r2SCAN meta-GGA predicts that the (101) surface of Sc4TiIr5 [P4/mmm] (12.2 Å film) has a mean distance to the closest neighbouring atom of 2.638 Å, a vertical distance between the film's topmost and bottommost nuclei of 11.65 Å and a shortest interatomic contact of 2.400 Å. r2SCAN meta-GGA gives the LaAg2Zn (11-20) surface [R-3m] (thickness t = 6.9 Å) a mean distance to the closest neighbouring atom of 2.806 Å, a vertical distance between the film's topmost and bottommost nuclei of 4.614 Å and a shortest interatomic contact of 2.673 Å. r2SCAN meta-GGA predicts that the (10-11) surface of Ta6Co7 [R-3m] (4.1 Å film) has a mean distance to the closest neighbouring atom of 2.391 Å, a vertical distance between the film's topmost and bottommost nuclei of 3.369 Å and a shortest interatomic contact of 2.311 Å. r2SCAN meta-GGA predicts that the (100) surface of FeRhCu2 [I-4m2] (5.5 Å film) has a mean distance to the closest neighbouring atom of 2.537 Å, a vertical distance between the film's topmost and bottommost nuclei of 3.757 Å and a shortest interatomic contact of 2.515 Å. r2SCAN meta-GGA predicts that the (11-20) surface of Ti2SnN [P63/mmc] (6.3 Å film) has a mean distance to the closest neighbouring atom of 2.219 Å, a vertical distance between the film's topmost and bottommost nuclei of 5.233 Å and a shortest interatomic contact of 1.959 Å. r2SCAN+D3(BJ) predicts that a sheet of GeP [R3m] (2 monolayers) has a mean distance to the closest neighbouring atom of 2.334 Å, a distance between the outermost atomic planes of 12.29 Å and a mean layer spacing of 7.728 Å. r2SCAN meta-GGA gives the MgCu2In (110) surface [Fm-3m] (thickness t = 11.1 Å) a mean distance to the closest neighbouring atom of 2.673 Å, a vertical distance between the film's topmost and bottommost nuclei of 9.413 Å and a shortest interatomic contact of 2.616 Å. HSE06 hybrid DFT predicts that the Sr2SiO4 (001) surface [Fddd] (thickness t = 12.9 Å) has a mean distance to the closest neighbouring atom of 1.871 Å, a vertical distance between the film's topmost and bottommost nuclei of 11.22 Å and a shortest interatomic contact of 1.632 Å. r2SCAN meta-GGA predicts that the (001) surface of Nb2MoGe6 [C222] (20.1 Å film) has a mean distance to the closest neighbouring atom of 2.601 Å, a vertical distance between the film's topmost and bottommost nuclei of 18.23 Å and a shortest interatomic contact of 2.547 Å. r2SCAN meta-GGA gives the (10-10) surface of Mg3La3PdIn2 [P-62m] (19.8 Å film) a mean distance to the closest neighbouring atom of 3.000 Å, a vertical distance between the film's topmost and bottommost nuclei of 18.43 Å and a shortest interatomic contact of 2.911 Å. r2SCAN meta-GGA predicts that the Ag2In (001) surface [Cmcm] (thickness t = 4.8 Å) has a mean distance to the closest neighbouring atom of 2.932 Å, a vertical distance between the film's topmost and bottommost nuclei of 2.744 Å and a shortest interatomic contact of 2.896 Å. DFT (PBEsol) predicts that the SrMnSi (100) surface [P4/nmm] (thickness t = 5.9 Å) has a mean distance to the closest neighbouring atom of 2.571 Å, a vertical distance between the film's topmost and bottommost nuclei of 4.796 Å and a shortest interatomic contact of 2.291 Å. r2SCAN meta-GGA predicts that the CoCu4Al5 (010) surface [C2/m] (thickness t = 4.0 Å) has a mean distance to the closest neighbouring atom of 2.441 Å, a vertical distance between the film's topmost and bottommost nuclei of 2.236 Å and a shortest interatomic contact of 2.399 Å. DFT (PBEsol) predicts that the (110) surface of CrNi5 [P4/mmm] (6.9 Å film) (remark: doubtful) has a mean distance to the closest neighbouring atom of 2.388 Å, a vertical distance between the film's topmost and bottommost nuclei of 5.106 Å and a shortest interatomic contact of 2.335 Å. HSE06 hybrid DFT predicts that the CsAgCl2 (100) surface [P4/nmm] (thickness t = 9.9 Å) has a mean distance to the closest neighbouring atom of 2.807 Å, a vertical distance between the film's topmost and bottommost nuclei of 7.985 Å and a shortest interatomic contact of 2.505 Å. HSE06 hybrid DFT gives the CdAs2 (001) surface [P41212] (thickness t = 5.1 Å) a mean distance to the closest neighbouring atom of 2.480 Å, a vertical distance between the film's topmost and bottommost nuclei of 3.052 Å and a shortest interatomic contact of 2.409 Å. r2SCAN meta-GGA gives the Mo2RuTe4 (001) surface [P-1] (thickness t = 14.1 Å) a mean distance to the closest neighbouring atom of 2.665 Å, a vertical distance between the film's topmost and bottommost nuclei of 12.86 Å and a shortest interatomic contact of 2.633 Å. r2SCAN+D3(BJ) gives a sheet of InSbSSe2 [P3m1] (layer count 1) a mean distance to the closest neighbouring atom of 2.731 Å, a distance between the outermost atomic planes of 6.375 Å and an a of 3.948 Å. DFT (PBEsol) predicts that the CsCl-type AlY (110) surface (thickness t = 12.6 Å) has a mean distance to the closest neighbouring atom of 3.073 Å, a vertical distance between the film's topmost and bottommost nuclei of 10.32 Å and a shortest interatomic contact of 3.032 Å. DFT (PBEsol) predicts that the ordered PdTeSe0.5S0.5 (100) surface [P21] (thickness t = 6.1 Å) has a mean distance to the closest neighbouring atom of 2.412 Å, a vertical distance between the film's topmost and bottommost nuclei of 4.263 Å and a shortest interatomic contact of 2.297 Å. DFT (PBEsol) predicts that the (110) surface of Au2Zn2Al [Cmc21] (12.5 Å film) has a mean distance to the closest neighbouring atom of 2.572 Å, a vertical distance between the film's topmost and bottommost nuclei of 10.71 Å and a shortest interatomic contact of 2.500 Å. HSE06 hybrid DFT gives the Sr2CdO3 (10-10) surface [P-3m1] (thickness t = 12.3 Å) a mean distance to the closest neighbouring atom of 2.293 Å, a vertical distance between the film's topmost and bottommost nuclei of 11.32 Å and a shortest interatomic contact of 2.143 Å. r2SCAN meta-GGA predicts that the InAl5As6 (100) surface [C2] (thickness t = 6.1 Å) has a mean distance to the closest neighbouring atom of 2.455 Å, a vertical distance between the film's topmost and bottommost nuclei of 4.757 Å and a shortest interatomic contact of 2.428 Å. r2SCAN meta-GGA predicts that the GeSi3C3Sn (010) surface [Amm2] (thickness t = 10.3 Å) has a mean distance to the closest neighbouring atom of 1.976 Å, a vertical distance between the film's topmost and bottommost nuclei of 9.820 Å and a shortest interatomic contact of 1.837 Å. HSE06 hybrid DFT predicts that the (11-20) surface of InAl3As2Sb2 [R3m] (4.3 Å film) has a mean distance to the closest neighbouring atom of 2.509 Å, a vertical distance between the film's topmost and bottommost nuclei of 2.849 Å and a shortest interatomic contact of 2.397 Å. r2SCAN meta-GGA predicts that the Pt2Pd8Sn (001) surface [C2/m] (thickness t = 5.9 Å) has a mean distance to the closest neighbouring atom of 2.668 Å, a vertical distance between the film's topmost and bottommost nuclei of 5.081 Å and a shortest interatomic contact of 2.639 Å. DFT (PBEsol) predicts that the Sc8AgGa2 (110) surface [C2/m] (thickness t = 4.4 Å) has a mean distance to the closest neighbouring atom of 2.782 Å, a vertical distance between the film's topmost and bottommost nuclei of 2.615 Å and a shortest interatomic contact of 2.755 Å. r2SCAN meta-GGA gives the NbRu5Al4 (110) surface [P4/mmm] (thickness t = 8.6 Å) a mean distance to the closest neighbouring atom of 2.565 Å, a vertical distance between the film's topmost and bottommost nuclei of 6.750 Å and a shortest interatomic contact of 2.526 Å. r2SCAN meta-GGA gives the WCo3Al2 (110) surface [P4/mmm] (thickness t = 7.7 Å) a mean distance to the closest neighbouring atom of 2.430 Å, a vertical distance between the film's topmost and bottommost nuclei of 6.177 Å and a shortest interatomic contact of 2.391 Å. r2SCAN meta-GGA predicts that the Mg3Y2Cu (10-10) surface [P63/mmc] (thickness t = 10.2 Å) has a mean distance to the closest neighbouring atom of 2.960 Å, a vertical distance between the film's topmost and bottommost nuclei of 8.620 Å and a shortest interatomic contact of 2.729 Å. DFT (PBEsol) predicts that the RbCrF6 (11-20) surface [R-3] (thickness t = 7.5 Å) has a mean distance to the closest neighbouring atom of 1.908 Å, a vertical distance between the film's topmost and bottommost nuclei of 6.489 Å and a shortest interatomic contact of 1.746 Å. HSE06 hybrid DFT predicts that the CdO (110) surface [I4/m] (thickness t = 12.8 Å) has a mean distance to the closest neighbouring atom of 2.118 Å, a vertical distance between the film's topmost and bottommost nuclei of 10.53 Å and a shortest interatomic contact of 2.092 Å.